crystal  symmetry  theory  total magnetic moment per atom [μB per atom]
RhCo2Ni  #156  DFT-PBEsol  1.16